1. Sc9Te2 (Cmc2_1): DFT-r2SCAN stiffness matrix element C11 93.4 GPa, stiffness matrix element C12 47.2 GPa, stiffness matrix element C13 52.2 GPa, stiffness matrix element C22 100 GPa, stiffness matrix element C23 38.0 GPa, stiffness matrix element C33 115 GPa
2. Hf4MnCo3 (Pmmm): DFT-r2SCAN saturation magnetization 0.22 T, P(EF) 44 %
3. Ba6Cu3N5 (P4_2mc): DFT-r2SCAN mean Bader charge on barium atoms 1.29 e, mean Bader charge on copper atoms 0.16 e, mean Bader charge on nitrogen atoms -1.64 e
4. Na5CoH8 (Cmmm): r2SCAN shifted to the HSE06 gap threshold energy for direct absorption of 1 per micrometer 4.91 eV, calculated blueshift of the absorption onset from the bandgap 0.91 eV, threshold energy for direct absorption of 10 per micrometer 5.95 eV, optical absorption coefficient for vertical transitions at a wavelength of 589 nm 0.00 per μm, η_max of an ideal 0.5 μm thick solar cell (direct transitions only) 0.0 %
5. CoSeCl (P3m1): r2SCAN+rVV10 shortest Co–Se distance 2.31 Å, shortest Co–Cl distance 2.36 Å
6. C10H14MnO12 (C2/c): r2SCAN+U+rVV10 shifted to the HSE06 gap refractive index at 589 nm for light polarized almost perpendicular to the bc plane 1.50, index of refraction along b at a wavelength of 589 nm 1.90, 589 nm refractive index for polarization 10° off the c-axis 1.92
7. Ba2AlSbAs (P2_1/m): r2SCAN+rVV10 unscreened Drude ħω_p 2.27 eV, minimum unscreened plasma energy over polarizations 0.97 eV, lowest plasmon excitation energy 10.94 eV, percentage of solar radiation absorbed by an opaque slab 68 %, visible light transmission (VLT) through a 10 nm film 52 %, hyperbolic bandwidth 0.53 eV
8. Ca2Rh2InSn3 (Cm): DFT-r2SCAN Vzz(In) 10.2 ×10²¹ V/m², ηQ(In) 0.16, modulus of the indium nuclear quadrupole coupling e²Qq/h 190 MHz, position of the highest-frequency peak in the indium NQR spectrum 31.6 MHz
9. Sr4Ni (Cmce): r2SCAN+rVV10 (remark: metallic, and in good metals electrons carry most of the heat) bulk-to-shear modulus ratio 1.74, longitudinal sound velocity 3.01 km s⁻¹, transverse sound velocity 1.72 km s⁻¹, vm 1.91 km s⁻¹, Debye temperature 161 K, amorphous limit of the lattice thermal conductivity 0.29 W/m·K
10. SrCuCmSe3 (Cmcm): r2SCAN+rVV10 formation energy relative to the convex hull 0.0 meV atom⁻¹, atomization energy per atom 4.79 eV atom⁻¹, density ρ 7.10 g cm⁻³, total magnetization 0.00 μB per formula unit, formation energy per atom including spin-orbit coupling -1.725 eV atom⁻¹
11. CsLa3F10 (Fm-3m): r2SCAN shifted to the HSE06 gap threshold energy for direct absorption of 10 per micrometer 9.30 eV, optical absorption coefficient for vertical transitions at a wavelength of 589 nm 0.00 per μm, η_max of an ideal 0.5 μm thick solar cell (direct transitions only) 0.0 %
12. Ca5As2 (P-1): r2SCAN+rVV10 calculated E_gap 0.00 eV
13. Sc2ZnIn2 (Amm2): DFT-r2SCAN mean Bader charge on scandium atoms 1.35 e, mean Bader charge on zinc atoms -0.69 e, mean Bader charge on indium atoms -1.00 e
14. RuPd4Pt15 (P4/mmm): DFT-r2SCAN shortest Pt–Pt distance 2.75 Å, shortest Ru–Pt distance 2.75 Å, shortest Pd–Pt distance 2.78 Å
15. Sc6Ge2BiTe3 (C2/m): DFT-r2SCAN CIE L* 69, colour parameter a* 3, b* coordinate in CIELAB colour space 0.00, CIELAB chroma C* 3
16. CaPdP (I4_1md): DFT-r2SCAN calculated E_gap 0.00 eV